* hexagonal chromium nitride [#186], on the lattice of MoN: PBEsol (remark: doubtful) mean distance to the nearest neighbour 1.978 Å, mean distance from the Cr site to its 6 nearest neighbours 2.167 Å
* monoclinic C2 Ta1 Zr2 [#15], on the lattice of Ti2TaC2: r²SCAN mean distance to the nearest neighbour 2.117 Å, mean distance from the Zr site to its 4 nearest neighbours 2.216 Å
* α-titanium, +2.4% biaxial strain in the (10-10) plane, other dimensions held: r²SCAN mean distance to the nearest neighbour 2.923 Å, shortest distance from Ti to its first shell of neighbours 2.923 Å, longest distance from Ti to its first shell of neighbours 3.007 Å
* tetragonal Au2 Pt1 Zn1 [#99], on the lattice of NiAu2Zn: r²SCAN mean distance to the nearest neighbour 2.622 Å, mean distance from the Pt site to its 12 nearest neighbours 2.746 Å
* Al2S2Se [Imm2], on the lattice of Ga2S2Se: r²SCAN mean distance to the nearest neighbour 2.303 Å, mean distance from the Al site to its 4 nearest neighbours 2.304 Å
* triclinic Cd1 Ga1 In1 S2 Te2 [#1], on the lattice of ZnInGaTe2S2: r²SCAN mean distance to the nearest neighbour 2.435 Å, mean distance from the Cd site to its 4 nearest neighbours 2.653 Å
* triclinic Ag2 Ba1 Ge1 S1 Se3 [#1], +2% uniaxial strain along [100], other dimensions held: HSE06 mean distance to the nearest neighbour 2.507 Å, shortest distance from S to its first shell of neighbours 2.230 Å, longest distance from S to its first shell of neighbours 2.864 Å
* orthorhombic Al1 Ga1 Sc1 [#63], on the lattice of ScAlSi: r²SCAN mean distance to the nearest neighbour 2.640 Å, mean distance from the Ga site to its 9 nearest neighbours 2.723 Å
* HfNbV2C4 [Pmm2], on the lattice of HfNbTi2C4: r²SCAN mean distance to the nearest neighbour 2.170 Å, mean distance from the V site to its 6 nearest neighbours 2.193 Å
* tetragonal Al2 Sr1 Zn2 [#139], on the lattice of LaZn2Al2: r²SCAN mean distance to the nearest neighbour 2.686 Å, mean distance from the Sr site to its 16 nearest neighbours 3.359 Å
* HfTi2GeC4 [P3m1], on the lattice of HfTi2SiC4: r²SCAN mean distance to the nearest neighbour 2.006 Å, mean distance from the Ge site to its 4 nearest neighbours 2.009 Å
* Al3B2P4Sb [R3m], on the lattice of Al3B2As4Sb: r²SCAN mean distance to the nearest neighbour 2.246 Å, mean distance from the P site to its first shell of neighbours 2.297 Å